Computed values

Ge-doped polar orthorhombic (Pca2_1) ZrO2 with Ge on 3.12% of the cation sites and uncompensated vacancies on 3.12% of the O sites, stress-free, single Zr31GeO62 special quasirandom structure, collective polarization reversal through the Pbcm intermediate with oxygen crossing the cation planes; r2SCAN+rVV10 (remark: not checked against measurements); polarization switching barrier 120.2 meV per formula unit; energy difference between the reversed and initial states at fixed dopant positions 22.7 meV per formula unit; half the switched polarization along c 68.4 μC/cm2
gaseous BBr2I, name: dibromoiodoborane; CCSD(T)//ωB97X-D3(BJ) (remark: not checked against measurements); EA (vertical) 0.52 eV; adiabatic electron affinity 1.06 eV; anion vertical detachment energy 1.93 eV
α-Al2O3 (R-3c), Ir on Al's site, neutral, 1e20 defects/cm³; PBEsol (partly with r2SCAN force constants) + T-matrix and Boltzmann transport (remark: the same calculation in r2SCAN missed its lab check); mode-averaged phonon scattering rate at 2 THz due solely to defect-induced mass disorder 5.8 ns⁻¹; mode-averaged phonon scattering rate at 3 THz due solely to defect-induced mass disorder 120 ns⁻¹; mode-averaged phonon scattering rate at 4 THz due solely to defect-induced mass disorder 480 ns⁻¹; mode-averaged phonon scattering rate at 6 THz due solely to defect-induced mass disorder 73 ns⁻¹; mode-averaged phonon scattering rate at 8 THz due solely to defect-induced mass disorder 66 ns⁻¹; mode-averaged phonon scattering rate at 12 THz due solely to defect-induced mass disorder 39 ns⁻¹
the aqueous cleavage of the Si-C bond of Si(OH)3-CH2SiH3 (a cluster model of SiC or SiCO) by HF2⁻, 3 further explicit waters, etchant at 1 mol/L, associative path; PBE0-D3(BJ)/SMD//B3LYP-D4 (remark: this method missed its lab check); Gibbs free energy barrier at 25 °C (largest rise from the reactants or any preceding minimum) 139.9 kJ mol⁻¹; decadic logarithm of the Eyring–Polanyi rate per bond in s⁻¹ at 25 °C with etchant at 1 mol dm⁻³ -11.7
a-Al2O3/a-InGaZnO4 interface with a nearby oxygen vacancy, distance to interface 2 = 3.1 Å, in a-Al2O3, Al coordination number 3; r2SCAN meta-GGA (remark: one site in one model; one charge is only metastable; the same calculation in HSE06 missed its lab check); E(+1/0) − EV, with EV of amorphous InGaZnO4 2.71 eV
2H-tungsten disulfide, interstitial H atom, 2H polytype, at the measured lattice, charge 0, Cs symmetry, atom: the defect's H, with 1 S as neighbours; r2SCAN meta-GGA; largest eigenvalue of the on-site force-constant matrix (all other atoms held fixed) 12.1 eV/Å²; on-site force constant along the intermediate principal axis (all other atoms fixed) 1.55 eV/Å²; on-site IFC (softest axis, other atoms fixed) 1.18 eV/Å²; EZP(H) − EZP(D) in the harmonic approximation 54 meV
isolated system of one neutral cobalt atom and one neutral thallium atom, lowest electronic state found, interaction energy divided by the bare nuclear Coulomb repulsion; scalar-relativistic r2SCAN (remark: not checked against measurements; r2SCAN's free Co atom has a configuration that isn't the lowest in CCSD(T); lacks spin-orbit coupling, which matters here); V(r)/[Z₁Z₂e²/(4πε₀r)] at a separation of 1 Å 0.00580; V(r)/[Z₁Z₂e²/(4πε₀r)] at a separation of 1.1 Å 0.00413; V(r)/[Z₁Z₂e²/(4πε₀r)] at a separation of 1.2 Å 0.00293; V(r)/[Z₁Z₂e²/(4πε₀r)] at a separation of 1.3 Å 0.00204; V(r)/[Z₁Z₂e²/(4πε₀r)] at a separation of 1.4 Å 0.00141; V(r)/[Z₁Z₂e²/(4πε₀r)] at a separation of 1.5 Å 0.000968
RuAl (ruthenium aluminide) (No. 221), vacancy-mediated migration of Mn, substitutional on the Ru site, paired with a Ru vacancy, chemical potentials limited by the elemental phases or spontaneous vacancy formation, competing compounds neglected; PBEsol on r2SCAN geometries (remark: the same calculation in r2SCAN missed its lab check; an upper bound; diffusion in real samples may be far faster); Ea for diffusion, equilibrium cv, Ru-rich 4.08 eV; Ea for diffusion, equilibrium cv, Al-rich 2.82 eV
anatase (titanium dioxide), Ru incorporated on the Ti sublattice; r2SCAN with HSE06 band edges (remark: such peaks were too low in GaN); emission peak energy for radiative hole capture in charge state 0 1.82 eV
zinc-blende InP (F-43m), Pb on In's site, charge +1, no free-carrier scattering, 1e20 defects/cm³; HSE06 (partly with r2SCAN force constants) + T-matrix and Boltzmann transport (remark: the same calculation in r2SCAN missed its lab check on dopants that give free carriers; the defect's scattering is probably a little low); average defect scattering rate of 0.5 THz phonons from the force-constant difference alone 0.0019 ns⁻¹; average defect scattering rate of 1 THz phonons from the force-constant difference alone 0.044 ns⁻¹; average defect scattering rate of 1.5 THz phonons from the force-constant difference alone 0.56 ns⁻¹; average defect scattering rate of 2 THz phonons from the force-constant difference alone 8.4 ns⁻¹; average defect scattering rate of 3 THz phonons from the force-constant difference alone 4.9 ns⁻¹
amorphous indium gallium zinc oxide with an atomic ratio of In:Ga:Zn = 1:1:2, Zn atom (bonded to 4 O at 1.95 to 2.12 Å), defect-free, melt-quenched sample 4; LAK on r2SCAN geometries (remark: such values missed their lab check; a learned potential made the glass); C_Q(⁶⁷Zn) 19.6 MHz
TiN(111), with a full layer of NH in the places of the next N, etch step *NH + HCl(g) → Cl (held as an anion, near the surface but with no covalent bond to it) + *NH-H (HCl splitting its H-Cl bond), 0.93 nm² surface cell; r2SCAN+rVV10; r(N–H) for the newly formed bond, product 1.06 Å
the reaction Co(tmeda)Cl2* → Co(CH3N(CH3)CH2CHN(CH3)CH3)Cl2* + H* on Si-terminated CoSi2(111), tmeda: tetramethylethylenediamine; harmonic transition-state theory on optB88-vdW//rev-vdW-DF2 (remark: the same calculation in rev-vdW-DF2 missed its lab check on barriers; the path may rise further; the barrier may be too low, as DFT didn't follow the whole path; only an estimate, as no saddle converged); log10 kf(200 °C) in s⁻¹ -5.9; log10 kf(300 °C) in s⁻¹ -3.1; log10 kf(400 °C) in s⁻¹ -1.0; common logarithm of the reaction probability per molecule striking the surface from the gas at 300 °C -3.7
anatase TiO2:Zr (1 Zr_Ti per 16 f.u.), SG P-4m2, σij = 0; r2SCAN+rVV10 (remark: not checked against measurements); min(a, b, c) 3.789 Å; intermediate lattice parameter 3.789 Å; max(a, b, c) 9.614 Å; volume per f.u. 34.50 Å3; largest displacement magnitude u_max from ideal positions 0.12 Å
amorphous In-Zn mixed oxide with a molar In-to-Zn ratio of 1:2, Zn atom (neighbours O at 1.96, 1.99, 2.03, 2.11 and 2.20 Å; H at 2.16 Å; nearest metal In at 2.94 Å; 2.16 Å from the defect) at interstitial H (charge 0; as H on metal; nearest metals Zn at 2.2 Å, In at 2.5 Å, In at 2.6 Å, In at 2.9 Å and Zn at 3.0 Å); r2SCAN meta-GGA (remark: a learned potential made the glass; the structure isn't a minimum in HSE06; this form is never the stable one in HSE06); s-projected atomic spin population (PAW sphere) -0.006 electrons; on-site p spin magnetisation within the PAW radius -0.004 electrons; l = 2 spin population in the atom's PAW augmentation sphere 0.020 electrons
gaseous InBrI⁺, cation of: bromoiodoindium; ωB97M-V//ωB97X-D3(BJ); multiplicity of the electronic ground state 1